DFT results

1. Ir-substituting W at the [001] symmetric tilt Σ5 (310) grain boundary in CsCl-type IrAl, solute on the Ir site 1.3 Å away from the interface plane, boundary area of 0.85 nm² per solute atom: r²SCAN (remark: not checked against measurements) segregation energy E_seg (zero: solute substituting in bulk IrAl, negative: bound) 0.29 eV
2. substitutional Cl on Ir sites at the IrAl(110)/TaN(0001) interface (WC-type TaN, Ta-terminated), solute on the most compressed Ir site, one per 1.14 nm², 9:16 cell match, 5.9° rotation, TaN strain -0.4% and -4.2%: r²SCAN (remark: not checked against measurements; an idealized interface, with no sites tried inside the TaN) segregation energy E_seg (zero: solute substituting in bulk IrAl, negative: bound) 0.10 eV